DFT results

[r2SCAN meta-GGA] Cs4Ti3SiB4O16 (I-42m, No. 121): net moment = 0.00 μB per atom